Calculated properties

[r2SCAN molecular dynamics] reconstructed m-HfO2(001), clean until 11.4 O per nm² were replaced by S, recoil ejection of S from the surface, single recoil event of 10.09 eV, S knocked outward at 0° to the surface normal, starting 1.84 Å below the highest atom, 6 S-Hf bonds to the substrate, 1.06 nm² supercell at 0 K: restoring force on the sulfur atom at t = 6.99 fs = 1.93 eV/Å, restoring force on the sulfur atom at t = 14.35 fs = 3.04 eV/Å, restoring force on the sulfur atom at t = 21.02 fs = 3.76 eV/Å, restoring force on the sulfur atom at t = 30.2 fs = 3.62 eV/Å, restoring force on the sulfur atom at t = 41.37 fs = 3.04 eV/Å, restoring force on the sulfur atom at t = 52.92 fs = 1.95 eV/Å
[ωB97M-V//ωB97X-D3(BJ)] gas-phase dissociation TeH(NHtBu)⁺ → TeH + NHtBu⁺ (rearranged) (remark: not checked against measurements; the ion is at best metastable): fragmentation energy at 0 K = -0.71 eV